Computed values

Compound & Space group & Functional & Plasma frequency [eV] & Rms Fermi velocity [×10⁵ m/s] & Resistivity times mean free path [×10⁻¹⁶ Ω m²] & Lowest plasma frequency [eV] & Highest plasma frequency [eV] & Resistivity times mean free path along best axis [×10⁻¹⁶ Ω m²] \\
\hline
orthorhombic Sc$_{14}$HfTi & Amm2, orthorhombic & r2SCAN & 1.87 & 1.92 & 29.9 & 1.85 & 1.92 & 28.0 \\